We ran r²SCAN on Ta on Si's site at the C core of the basal 30° Shockley partial in SiC in P63mc (4H polytype, Burgers vector 1/3⟨1-100⟩, line along ⟨11-20⟩, glide plane (0001), core structure: glide set, with its core atoms paired along the line, one defect per 12.3 Å of line) and found that its distance between tantalum and its closest atom in the bulk, charge +1 is 2.02 angstrom and its Löwdin charge of Ta in the bulk, charge state +1 is 1.27 e.